First-principles data

We ran ωB97M-V/SMD//B3LYP-D4 on the intermediate in the aqueous cleavage of the Si-Br bond of Si(SiH3)3-Br (a cluster model of silicon after a halogen's etch) by F⁻ (2 further explicit waters, etchant at 1 mol/L, associative path; at this point: adduct) and found that its Si-Br Wiberg bond order (bond to the leaving group) is 0.23, its intrinsic atomic orbital charge on the central Si is 0.46 e, its intrinsic atomic orbital charge on the leaving Br is -0.71 e and its Si-F Wiberg bond order (new bond) is 0.47.